When Zr4Si2CN (P-3m1, No. 164) ((0001)-plane biaxial strain: -1.5%) is calculated with r2SCAN, the lattice strain perpendicular to the (0001) planes is 1.288 %.
When magnesium orthosilicate (P-3m1, No. 164) ((0001)-plane biaxial strain: +1%) is calculated with r2SCAN, the lattice strain perpendicular to the (0001) planes is -0.357 %.
We ran r2SCAN on BaIrPdO6 (P312, No. 149) ((0001)-plane biaxial strain: -0.8%) and found that its lattice strain perpendicular to the (0001) planes is 0.921 %.
We ran r2SCAN on ordered In1.5Ga0.5S1.5Se1.5 (R3, No. 146) ((0001)-plane biaxial strain: -1%) and found that its lattice strain perpendicular to the (0001) planes is 0.836 %.